Simulation summary

formula, theory, remark, reaction energy (each species adsorbed separately) [eV]
Ni(CH2CHCH2)(ad) + H(ad) → Ni(ad) + CH3CHCH2(ad) on Ni/Si-terminated NiSi(111), RPBE//rev-vdW-DF2, this method puts whole depositions too far uphill, -0.08